crystal, space group, system, theory, remark, result
gas-phase oxidative addition TaHCp2 + Si2H6 → TaH(SiH3)2Cp2, -, -, ωB97X-D3(BJ), spin-contaminated, "activation entropy ΔS‡ at 298 K and 1 bar for the singlet pathway from isolated reactants -177.5 J/(mol K); ΔZPE‡ (singlet, relative to separated reactants) 4.7 kJ/mol"
Si₀.₅Ge₀.₅(100)(2×1) with two Cl per dimer (one on each atom), -, "etch step (*Ge)2GeCl2 + HCl(g) → (*Ge)GeCl3 + *GeH (HCl breaking the Ge-Ge back bond; once the site has reacted with 1 HCl), at the Ge that starts bonded to Cl at 2.17, Cl at 2.18, Ge at 2.45 and Ge at 2.46 Å, whose 2.46 Å bond breaks, 1.22 nm² cell", RPBE//r²SCAN+rVV10, not checked against measurements; includes the strain of a crowded layer; one random arrangement of the alloy, E_ads of the reactant (negative if bound) 0.06 eV; product energy relative to the separated reactants 0.44 eV
gas-phase conversion of VOCl₃ to VO(OOH)Cl₂ via protonolysis by H₂O₂ with release of HCl, -, -, CCSD(T)//ωB97X-D3(BJ), "the same calculation in ωB97M-V missed its lab check on activation energies; its basis overbinds saddles with such heavy atoms, so the barrier is probably too low", singlet TS enthalpy relative to isolated reactants (T = 298 K) 44.5 kJ/mol
monolayer In₂Se₂Te in the α-In₂Se₃ structure with atomic sequence Se–In–Te–In–Se from bottom to top, -, "in a form with sixfold metals and the middle anion centred (AbCaB), on the polar form's lattice", r²SCAN+rVV10, not checked against measurements, total energy referenced to the polar state 6.16 meV per 5-atom cell
amorphous Si3N4 with 4.3 F and 4.3 NH per nm², -, "band of the N-H stretch of hydrogen-bonded NH bonded to two Si (2 modes per cell), 1.2 nm² cell", rev-vdW-DF2, "such values missed their lab check in r2SCAN+rVV10; one small patch, and a learned potential made the glass", harmonic freq. (intensity-weighted avg.) 3409 1/cm
α-cristobalite SiO₂(101) with a single-silanol density of 4.9 nm⁻², -, "band of the O-H stretch of weakly hydrogen-bonded OH bonded to Ru and Si (one mode per cell) at the reacting site after the step Ru(chd)(CO)3 → Ru(chd)(CO)2* + CO (chd = 1,3-cyclohexadiene), 1.6 nm² cell", DFT (PBEsol), such values missed their lab check in r2SCAN+rVV10; the product may have lower forms, harmonic vibrational frequency 3412 1/cm
bare Ru(0001) surface, -, "O atom (bonded to C and Si, and to Ru of the surface; one of 2 alike) of intact adsorbed Si(nPr)(OMe)3, coverage 0.63 per nm²", r²SCAN ΔSCF on r²SCAN+rVV10 geometries, "its lab check passed, but had no case like this", BE(O 1s) relative to the Fermi edge with single-line experimental calibration 532.95 eV
wurtzite aluminum nitride, -, "complex formed by a calcium dopant on an aluminum site and a sulfur dopant on a nitrogen site, charge +1, spin 1/2, about Cs symmetry, nucleus: N with 4 Al at 1.86 to 1.91 Å, 2.78 Å from the atom with the most spin, mean of 2 alike", PBEsol on HSE06 geometries, -, ¹⁴N Fermi contact hyperfine constant 2.22 MHz; dipolar hyperfine coupling T of ¹⁴N (A∥ = A_iso + 2T) 3.65 MHz; e²Qq/h (¹⁴N) 0.06 MHz; atomic spin population (Voronoi partitioning) 0.068 electrons
cubic cadmium telluride, -, "tin dopant on a cadmium site, charge 0, atom: Cd with 4 Te at 2.83 to 2.84 Å, 4.7 Å from the defect", r2SCAN meta-GGA, -, ground-state Bader charge of Cd 0.60 e; defect-induced change in the Bader charge on cadmium 0.00 e
N-vacancy–2H complex near the interface of an Al₂O₃ overlayer on GaN(0001), -, "0.9 Å into the GaN from interface 2, the N face, (000-1), of GaN against Al2O3", HSE06 hybrid DFT, one site in one model, "integrated spin density in charge state +2 1 μB; max. Hirshfeld spin per atom (Ga, q = +2) 0.25 μB"
"B-substituted rutile TiO₂ with interstitial hydrogen (16-f.u. supercell, 1 B_Ti, 1 H_i)", -, "lowest arrangement found, stress-free, space group P1, the ideal rutile cell's axes a ≤ b, single domain at 0 K and fixed strain", DFT (PBEsol), "the same calculation in r2SCAN+rVV10 missed its lab check; the rutile cell can't hold a distortion that may lower it; the cell is polar, so this may be a frozen ferroelectric's response; undoped rutile TiO2 comes out much too soft", mean static dielectric constant ε0 184; static dielectric tensor component εaa 144; b-axis static dielectric constant 163; zero-frequency relative permittivity for E ∥ c 245
the reaction Mo(PF3)* → Mo* + PF3* on Si-terminated hexagonal MoSi2(10-11), -, -, harmonic transition-state theory on rev-vdW-DF2, "this method missed its lab check on barriers; only an estimate, as no saddle converged", "log10 kf(200 °C) in s⁻¹ 1.4; log10 kf(300 °C) in s⁻¹ 3.5; log10 kf(400 °C) in s⁻¹ 5.0; 300 °C reverse rate constant per site at unit coverages, log10(k/s⁻¹) 5.6"
amorphous Ga-Zn-O with Ga:Zn = 2:1, -, "O atom (neighbours Ga at 1.84 Å (which has 4 O), Ga at 1.87 Å (5 O), Zn at 2.08 Å (4 O), Zn at 2.17 Å (5 O); 2.47 Å from the defect) at an O vacancy (charge +2; the missing O was bonded to 3 Ga; nearest metals Ga at 2.4 Å, Ga at 2.5 Å, Ga at 2.6 Å, Ga at 2.8 Å and Zn at 3.0 Å)", r²SCAN with a full core hole, such values missed their lab check; a learned potential made the glass; includes a lasting rearrangement of the glass, O K-edge NEXAFS onset shift referenced to the same atom without the defect 0.28 eV; defect-induced shift of the same atom's O K-edge absorption centroid -0.19 eV
Pt at the Ru(0001)/β-Si₃N₄(0001) coincidence interface, -, "one solute atom per 1.58 nm², matched at 25:3 surface cells, rotated by 30°, Si3N4 strained by 2.6% and 2.6%", RPBE, "not checked against measurements; an idealized interface, with no sites tried inside the Si3N4", "solute binding energy at the most stable site relative to a substitutional site in bulk Ru, negative if bound -0.66 eV"
boron nitride, "F4̄3m, no. 216", "recoiling N atom, bonded to 4 B, 184-atom cell at 0 K, kicked along [1 0.08 0.09], 55° from pointing at a bonded neighbour, on a line that passes 0.5 Å from the N atom 3.6 Å ahead", r²SCAN molecular dynamics, not checked against measurements, threshold displacement energy for any permanent damage 28.4 eV; threshold displacement energy for Frenkel pair formation (not necessarily involving the struck atom) 28.4 eV
amorphous InGaZnO₄ with a surface OH density of 6.9 nm⁻², -, "N atom (in C8H19N2OW; bonded to C and W, and to Ga of the surface) of the adsorbed product of the step O-W(NtBu)2(NMe2)* + H2O → O-W(NtBu)2(OH)* + HNMe2 (earlier: W(NtBu)2(NMe2)2 binds at O-H and loses NMe2 as HNMe2), coverage 0.86 per nm²", PBEsol ΔSCF on r²SCAN+rVV10 geometries, "its lab check passed, but had no case like this; one small patch, and a learned potential made the glass; the surface is metastable, as it has a lower form; the product may have lower forms", "N 1s core-level binding energy (CLBE, from the surface's pre-adsorption vacuum level, aligned to one measured peak) 402.26 eV"